formula & case & method & remark & result \\
\hline
amorphous In-Zn oxide (In:Zn = 2:1) & In atom (neighbours O at 2.10, 2.13, 2.14, 2.14 and 2.15 Å; nearest metal Zn at 3.07 Å; 4.04 Å from the defect) at an O vacancy with one H 2.6 Å away (charge 0; as H on metal; the missing O was bonded to 3 In and 1 Zn; the metals nearest to the vacant site are In at 1.8 Å, Zn at 1.9 Å, In at 2.2 Å, In at 2.7 Å and In at 3.4 Å) & HSE06 on r²SCAN geometries & a learned potential made the glass; the structure isn't a minimum in HSE06; it may ionize in a larger cell; this form is never the stable one in HSE06 & s-projected atomic spin population (PAW sphere) 0.003 electrons; p-projected spin density integrated over the atomic PAW sphere 0.000 electrons; nd↑ − nd↓ in the atom's PAW sphere 0.001 electrons \\
InGaZnO4 quenched into the amorphous state at 3 K ps⁻¹ & O atom (bonded to 2 Ga and 1 Zn; 3.37 Å from the defect) at an O vacancy (charge +2; the missing O was bonded to 1 Ga and 2 Zn; nearest metals Zn at 2.2 Å, Ga at 2.7 Å, Zn at 2.8 Å, Zn at 3.0 Å and Ga at 3.5 Å) & HSE06 on r²SCAN geometries & such values missed their lab check; a learned potential made the glass; includes a lasting rearrangement of the glass & ¹⁷O NMR quadrupolar coupling parameter C_Q 3.96 MHz \\